Calculated properties

When a Ga atom (bonded to 4 O at 1.83 to 1.90 Å) in amorphous InGaZnO4 of low density (5.53 g/cm³) (defect-free, quenched sample 6) is calculated with r2SCAN (remark: such values missed their lab check; a learned potential made the glass; the sign means little, as η is near 1), the ⁷¹Ga C_Q is -17.5 MHz and the quadrupole asymmetry parameter η is 0.98.